DFT results

[DFT-LDA] Sr2SiF8 [C2/m, #12]: frequency of the lowest Γ-point optical mode (negative values denote imaginary frequencies) = 61.44 1/cm
[PET-OMat-S (machine-learned potential)] SnNi2Ba2SbGe4 [Amm2, #38]: frequency of the lowest Γ-point optical mode (negative values denote imaginary frequencies) = 63.98 1/cm